DFT results

* trigonal W8Ta3Zr (space group P3m1): r²SCAN density of states N(E) averaged over approximately EF ± 0.4 eV 0.639 states/eV per atom, energy relative to the composition-weighted average of TaW2 and ZrW2 in their P63/mmc forms -2.325 meV/atom
* monoclinic InBi2S4I (space group C2/m), Sb substitutional on S (Sb_S) (next to 1 Bi and 2 In), on 1 of 24 sublattice sites: r2SCAN+rVV10 (remark: doubtful: it includes the strain energy of another functional's geometry) energy of substitution 2.60 eV